According to PET-OMAD-S (machine-learned potential), Ge5 Si1 Sn4 (R3m) has a lowest zone-centre optic mode frequency (negative when imaginary) of 29.06 cm⁻¹.
According to r²SCAN, Mg1 O6 V2 (C2/m) (remark: doubtful: this method may have relaxed the cell to another structure than the given one) has a lowest zone-centre optic mode frequency (negative when imaginary) of 107.0 cm⁻¹ and an orientationally averaged electronic relative permittivity ε_r,∞ of 3.885.
According to HSE06+D3(BJ), 2H-TaS2 (P63/mmc) (+1.5% axial strain in the [11-20] direction) has a lowest zone-centre optic mode frequency (negative when imaginary) of 34.03 cm⁻¹.
At the PET-MAD-S 1.6 (machine-learned potential) level, Ge1 Si4 Sn1 (P3m1) (+1.6% axial strain in the [0001] direction) shows a lowest zone-centre optic mode frequency (negative when imaginary) of 38.91 cm⁻¹.
At the PBEsol level, Al1 Sn1 V6 (Amm2) shows a lowest zone-centre optic mode frequency (negative when imaginary) of 58.79 cm⁻¹.
At the PBEsol level, I1 Na1 Sr1 Te1 (R3m) shows a lowest zone-centre optic mode frequency (negative when imaginary) of 58.04 cm⁻¹, an orientationally averaged electronic relative permittivity ε_r,∞ of 4.630, an average lattice thermal conductivity at 300 K of 0.908 W/m·K, a κ_ph(300 K) perpendicular to the c axis of 1.081 W/m·K, a c-axis κ_lat at 300 K of 0.563 W/m·K and an average κ_L at 300 K (isotopically pure) of 0.910 W/m·K.
At the PBEsol level, As1 Ga1 Na1 (C2/m) (at 6 GPa) shows a lowest zone-centre optic mode frequency (negative when imaginary) of 77.91 cm⁻¹.
According to HSEsol, S3 Sn1 Sr1 (C2/m) has a lowest zone-centre optic mode frequency (negative when imaginary) of -49.73 cm⁻¹.
According to optPBE-vdW, InSn (P4/mmm) has a lowest zone-centre optic mode frequency (negative when imaginary) of 22.81 cm⁻¹.
According to r²SCAN, Au4 Br1 Cl1 Cs6 (I4/mmm) has a lowest zone-centre optic mode frequency (negative when imaginary) of 22.92 cm⁻¹, an orientationally averaged electronic relative permittivity ε_r,∞ of 4.122, a static refractive index n(0) averaged over directions of 2.030 and an optical birefringence (extraordinary minus ordinary) of -0.091.
According to LDA, O3 Pd1 Se1 (P21/m) has a lowest zone-centre optic mode frequency (negative when imaginary) of 99.35 cm⁻¹.
According to HSE06, Cu2 In1 Ta1 (Fm-3m) has a lowest zone-centre optic mode frequency (negative when imaginary) of 140.3 cm⁻¹.
According to PBEsol, B3 N2 P1 (I-4m2) (at 10 GPa) has a lowest zone-centre optic mode frequency (negative when imaginary) of 348.7 cm⁻¹, an average lattice thermal conductivity at 300 K of 264.8 W/m·K, a κ_ph(300 K) perpendicular to the c axis of 296.6 W/m·K and an average κ_L at 300 K (isotopically pure) of 295.0 W/m·K.
At the r²SCAN level, Al1 Mn2 V1 (Fm-3m) (remark: doubtful) shows a lowest zone-centre optic mode frequency (negative when imaginary) of 191.8 cm⁻¹.
At the r2SCAN+D3(BJ) level, Mg1 Mo1 N2 (P63/mmc) shows a lowest zone-centre optic mode frequency (negative when imaginary) of 126.7 cm⁻¹, an orientationally averaged electronic relative permittivity ε_r,∞ of 11.09 and a static refractive index n(0) averaged over directions of 3.330.
According to PET-MAD-S 1.6 (machine-learned potential), Ca2 Y1 Zn3 (P4/mmm) has a lowest zone-centre optic mode frequency (negative when imaginary) of 72.98 cm⁻¹.
At the MEAM (force field) level, Cr2Co (Fd-3m) (-1% biaxial strain in the (111) plane) shows a lowest zone-centre optic mode frequency (negative when imaginary) of 389.0 cm⁻¹.
At the PBEsol level, Ge1 O5 Sc2 (Cmc21) shows a lowest zone-centre optic mode frequency (negative when imaginary) of 57.56 cm⁻¹, an orientationally averaged electronic relative permittivity ε_r,∞ of 4.288 and a static refractive index n(0) averaged over directions of 2.071.
At the r²SCAN level, CsRb2KH4 (P4/mmm) (-4.5% biaxial strain in the (001) plane, other dimensions held) shows a lowest zone-centre optic mode frequency (negative when imaginary) of 20.97 cm⁻¹.
According to LDA, O2 Pb1 (I41/amd) (under biaxial strain of +3% in the (100) plane) has a lowest zone-centre optic mode frequency (negative when imaginary) of -46.96 cm⁻¹.
At the MACE-MPA-0 (machine-learned potential) level, Al5 Ir4 Mo1 (P4/mmm) shows a lowest zone-centre optic mode frequency (negative when imaginary) of 58.94 cm⁻¹.
At the r²SCAN level, Ni2 Re1 Ti3 (P4/mmm) (+3% axial strain in the [100] direction) shows a lowest zone-centre optic mode frequency (negative when imaginary) of 95.72 cm⁻¹.
According to PET-OMat-S (machine-learned potential), Ga1 Hf1 Rh1 Ru1 (F-43m) has a lowest zone-centre optic mode frequency (negative when imaginary) of 166.0 cm⁻¹.
At the MACE-MPA-0 (machine-learned potential) level, S1 Sb1 V2 (R3m) shows a lowest zone-centre optic mode frequency (negative when imaginary) of 97.26 cm⁻¹.
According to PBEsol, Hg1 Mg4 S2 Se3 (R3m) (+3.6% [11-20]/[0001] shear strain) has a lowest zone-centre optic mode frequency (negative when imaginary) of 20.62 cm⁻¹.
At the HSE06 level, SrMn2As2 (P-3m1) (on the lattice of SrMn2P2) (remark: doubtful: it relaxed to a cell whose proportions differ from the given one's by over 8%) shows a lowest zone-centre optic mode frequency (negative when imaginary) of 99.26 cm⁻¹.
At the LDA level, beta-BaZrF6 (remark: doubtful: it relaxed to a cell whose proportions differ from the given one's by over 8%) shows a lowest zone-centre optic mode frequency (negative when imaginary) of -40.55 cm⁻¹.
According to HISS, Al1 Pd1 Rh2 (P4/mmm) (at the lattice parameters of Rh2CuAl) has a lowest zone-centre optic mode frequency (negative when imaginary) of 86.72 cm⁻¹.
According to PBEsol, ZrRuAu2 (P4/mmm) has a lowest zone-centre optic mode frequency (negative when imaginary) of 96.10 cm⁻¹, an ab-plane electron-phonon resistivity at 300 K of 14.71 μΩ·cm, a c-axis electron-phonon resistivity at 300 K of 14.23 μΩ·cm, a λ_e-ph of 0.120 and an electron MFP at 300 K of 52.92 nm.
According to PET-OMat-S (machine-learned potential), CdGeN2 (I-4m2) has a lowest zone-centre optic mode frequency (negative when imaginary) of -31.32 cm⁻¹.
According to r²SCAN, Pb1 Si5 Sn2 (P-42m) (at the lattice parameters of Sn2GeSi5) has a lowest zone-centre optic mode frequency (negative when imaginary) of 47.85 cm⁻¹.
At the PBEsol level, Ca2 Cu1 Ga1 Rh1 (Imm2) (at 2 GPa) shows a lowest zone-centre optic mode frequency (negative when imaginary) of 104.0 cm⁻¹.